Simulation summary

At the ωB97M-V//ωB97X-D3(BJ) level, gaseous Al(SiMe3)Cl⁻ (anion of: chloro(trimethylsilyl)aluminium) shows a ground-state spin multiplicity of 1.